Calculated properties

Formula & Symmetry & Functional & Remark & Formation energy from the elements [eV atom⁻¹] \\
\hline
AgAsSnS4 & Imma & PET-OMAD-S (machine-learned potential) & - & -0.25 \\
cubic Ba$_{2}$GaBiO$_{6}$ & Fm$\bar{3}$m, no. 225 & vdW-DF2 & - & -2.19 \\
ScTiCu4SiAl & P4/mmm & HSE & doubtful: it includes the strain energy of another functional's geometry & -0.32 \\
Mn4ZnAl & Cmmm & r2SCAN+rVV10 & doubtful: the reference from which the result counts may be unsound & 0.12 \\